{"formula": "BeCo(1 1 0) surface", "sg": "Pm-3m, #221", "xc": "r²SCAN", "surface energy [J/m²]": 2.66}
{"formula": "VMg2F6", "sg": "P4_2/mnm, #136", "xc": "r²SCAN+U", "energy of the lowest non-altermagnetic order relative to the lowest altermagnetic order [meV per magnetic atom]": 0.0}
{"formula": "CoSn2", "sg": "I4/mcm", "xc": "r²SCAN", "magnetic moment [μ_B/atom]": 0.00}
{"formula": "CuCrO4 (copper chromate)", "sg": "Cmcm, #63", "xc": "r²SCAN+U", "calculated minimum direct band gap [eV]": 1.77}
{"formula": "CrF3 (chromium trifluoride)", "sg": "R-3c, #167", "experimental value": "formation enthalpy -1112 kJ/mol (298 K)", "xc": "r²SCAN+rVV10", "formation energy [eV/atom]": -3.13}
{"formula": "carlfriesite (CaTe3O8)", "experimental value": "density 5.699 g/cm³ (carlfriesite, calculated from cell, X-ray)", "xc": "r²SCAN", "crystallographic density Dx [g/cm^3]": 5.65, "formation energy ΔEcp relative to the most competing phases [meV atom⁻¹]": -29, "atomisation energy per atom [eV/atom]": 4.17}
{"formula": "Pt2BaSi2", "sg": "Fddd, #70", "xc": "r²SCAN", "magnetic moment [μ_B/atom]": 0.00}
{"formula": "Co4Zr4Si7", "sg": "I4/mmm, #139", "xc": "PBEsol+DMFT at 600 K with a fixed double counting, paramagnetic", "paramagnetic DMFT band gap [eV]": 0.0, "mass renormalisation factor within DMFT": 1.14, "DMFT Sommerfeld coefficient per mole of formula units [mJ/(mol K²)]": 16.2, "DMFT local moment μ_loc (instantaneous) [Bohr magnetons]": 1.356, "DMFT local moment m_loc on long timescales [Bohr magnetons]": 0.08}
{"formula": "BaZrSi3O9 (barium zirconium trisilicate)", "sg": "P-6c2, #188", "xc": "diffusion Monte Carlo on cohesion (with LDA's fixed nodes, against r²SCAN)", "diffusion Monte Carlo correction to the cohesive energy [eV/atom]": -0.02}
{"formula": "CuC2H3PO3·H2O", "sg": "P2_1/c, #14", "xc": "derived from the RPA on the spins' coupling (on r²SCAN+U's orbitals)", "remark": "too small to rank the orders", "RPA stabilisation of the most favourable antiparallel state with respect to the ferromagnet [meV per magnetic atom]": 0.3}
{"formula": "Mn8MgSi10O30", "sg": "P1, #1", "xc": "HSE", "calculated bandgap energy [eV]": 1.97}
{"formula": "CoC5H5O4NS·3H2O", "sg": "P2_1, #4", "xc": "HSE", "calculated bandgap energy [eV]": 4.76}